First-principles data

lead magnesium sulfide (Pb3MgS4) (#65) | G0W0+BSE | median photon energy of the optical transitions: 3.572 eV
VAg2PO6 (#12) | PBEsol (remark: doubtful) | conduction-band effective mass: 3.27 m₀